Formula  Symmetry  Theory  Volume [Å³/atom]
W3TiV2C6  P3m1  PBEsol  9.7